Calculated properties

[rev-vdW-DF2] a 2-atom Au cluster on hydroxylated monoclinic HfO2(-111), with 2.3 terminal OH and 2.3 bridging OH per nm², lowest form found, unreacted with the surface (remark: the same calculation in r2SCAN+rVV10 missed its lab check): binding energy per atom against isolated adatoms (positive if bound) = 1.22 eV, energy to detach one atom as an isolated adatom = 2.44 eV, energy per atom relative to the bulk metal = 1.17 eV, binding energy per atom against free atoms (positive if bound) = 2.20 eV
[r²SCAN+rVV10] a 2-atom In cluster on Mo(110), with half a layer of O in threefold hollows (2×1), lowest form found, unreacted with the surface (remark: this method missed its lab check): binding energy per atom against isolated adatoms (positive if bound) = 0.09 eV, energy to detach one atom as an isolated adatom = 0.18 eV, binding energy per atom against free atoms (positive if bound) = 2.82 eV
[PBEsol] a 6-atom In cluster on α-cristobalite SiO2(101) with 2.4 OSiMe3 and 2.4 OH per nm², lowest form found, unreacted with the surface (remark: the same calculation in r2SCAN+rVV10 missed its lab check; an atom lies within the surface; may include a change of the surface itself; includes the cost of raising sunken adatoms to the surface): binding energy per atom against isolated adatoms (positive if bound) = 1.24 eV
[r²SCAN+rVV10] antimony cluster containing 6 atoms, supported on iridium(111), putative global minimum, unreacted with the surface (remark: this method missed its lab check; a larger cell may hold a lower, longer shape; the program warned about an electronic state): binding energy per atom against isolated adatoms (positive if bound) = -0.26 eV, energy to detach one atom as an isolated adatom = -0.73 eV, binding energy per atom against free atoms (positive if bound) = 4.56 eV, energy to split into adsorbed clusters of 4 and 2 atoms = -0.92 eV, energy to split into adsorbed clusters of 3 and 3 atoms = -1.04 eV
[PBEsol] Re_6/θ-TaN(0001)-Ta (clean surface, Ta-terminated), putative global minimum, unreacted with the surface (remark: the same calculation in r2SCAN+rVV10 missed its lab check; a larger cell may hold a lower, longer shape): binding energy per atom against isolated adatoms (positive if bound) = 0.28 eV, energy to detach one atom as an isolated adatom = 0.45 eV, energy per atom relative to the bulk metal = 0.88 eV, binding energy per atom against free atoms (positive if bound) = 7.90 eV, energy to split into adsorbed clusters of 4 and 2 atoms = 0.77 eV, energy to split into adsorbed clusters of 3 and 3 atoms = 1.19 eV
[r²SCAN+rVV10] a 4-atom Fe cluster on bare RuAl(110), lowest form found, unreacted with the surface (remark: this method missed its lab check; the program warned about an electronic state; the slab's magnetism may be an artefact): binding energy per atom against isolated adatoms (positive if bound) = 0.15 eV, energy to detach one atom as an isolated adatom = 0.31 eV, energy per atom relative to the bulk metal = 0.58 eV, binding energy per atom against free atoms (positive if bound) = 4.31 eV, energy to split into adsorbed clusters of 2 and 2 atoms = 0.30 eV
[HSE06+D3(BJ)//r²SCAN+rVV10] 2-atom Rh cluster on the bare m-ZrO2(-111) surface, putative global minimum, unreacted with the surface (remark: the same calculation in r2SCAN+rVV10 missed its lab check; rests on an intact structure that is metastable against reacting with the surface): binding energy per atom against isolated adatoms (positive if bound) = 0.62 eV, energy to detach one atom as an isolated adatom = 1.25 eV
[PBEsol] manganese cluster containing 5 atoms, supported on copper(100), putative global minimum, unreacted with the surface (remark: the same calculation in r2SCAN+rVV10 missed its lab check): binding energy per atom against isolated adatoms (positive if bound) = 0.46 eV, energy to detach one atom as an isolated adatom = 0.54 eV, binding energy per atom against free atoms (positive if bound) = 3.50 eV, energy to split into adsorbed clusters of 3 and 2 atoms = 0.91 eV
[RPBE] Mg_2 on TiN(111):O, with O in all sites of the next N layer, putative global minimum, unreacted with the surface (remark: the same calculation in r2SCAN+rVV10 missed its lab check; an idealized termination): binding energy per atom against isolated adatoms (positive if bound) = -0.22 eV, energy to detach one atom as an isolated adatom = -0.44 eV, energy per atom relative to the bulk metal = -0.49 eV, binding energy per atom against free atoms (positive if bound) = 1.82 eV
[PBEsol] cluster of 5 Rh atoms on the bare IrO2(110) surface, putative global minimum, unreacted with the surface (remark: the same calculation in r2SCAN+rVV10 missed its lab check; the thin slab distorts): binding energy per atom against isolated adatoms (positive if bound) = 1.19 eV, energy per atom relative to the bulk metal = 1.20 eV, binding energy per atom against free atoms (positive if bound) = 5.47 eV, energy to split into adsorbed clusters of 3 and 2 atoms = 2.27 eV
[r²SCAN+rVV10] a 3-atom Mg cluster on monolayer 1T-SnS2, lowest form found, including any reaction with the surface (remark: this method missed its lab check; it reacts with the surface, and a lower structure may well be missing): binding energy per atom against isolated adatoms (positive if bound) = 0.73 eV, energy per atom relative to the bulk metal = -1.27 eV, binding energy per atom against free atoms (positive if bound) = 3.08 eV
[PBEsol] Re6 cluster adsorbed on monolayer WS2, putative global minimum, unreacted with the surface (remark: the same calculation in r2SCAN+rVV10 missed its lab check; the intact adatom is only metastable): binding energy per atom against isolated adatoms (positive if bound) = 3.53 eV, energy to detach one atom as an isolated adatom = 4.66 eV
[RPBE] a 3-atom Sb cluster on bare CoSi2(111), ending in a Si-Co-Si trilayer, lowest form found, unreacted with the surface (remark: the same calculation in r2SCAN+rVV10 missed its lab check): binding energy per atom against isolated adatoms (positive if bound) = -0.15 eV, energy to detach one atom as an isolated adatom = 0.11 eV, binding energy per atom against free atoms (positive if bound) = 3.13 eV
[rev-vdW-DF2] Au2 cluster adsorbed on monolayer MoTe2, putative global minimum, unreacted with the surface (remark: the same calculation in r2SCAN+rVV10 missed its lab check): binding energy per atom against isolated adatoms (positive if bound) = 0.63 eV, energy to detach one atom as an isolated adatom = 1.26 eV, energy per atom relative to the bulk metal = 1.47 eV, binding energy per atom against free atoms (positive if bound) = 1.90 eV
[RPBE] magnesium cluster containing 5 atoms, supported on silver(111), putative global minimum, unreacted with the surface (remark: the same calculation in r2SCAN+rVV10 missed its lab check): binding energy per atom against isolated adatoms (positive if bound) = 0.22 eV, energy to detach one atom as an isolated adatom = 0.40 eV, energy per atom relative to the bulk metal = 0.22 eV, binding energy per atom against free atoms (positive if bound) = 1.12 eV, energy to split into adsorbed clusters of 3 and 2 atoms = 0.47 eV
[RPBE] cluster of 4 In atoms on the bare RuO2(110) surface, putative global minimum, unreacted with the surface (remark: the same calculation in r2SCAN+rVV10 missed its lab check; the slab's magnetism may be an artefact): binding energy per atom against isolated adatoms (positive if bound) = -0.34 eV, binding energy per atom against free atoms (positive if bound) = 2.24 eV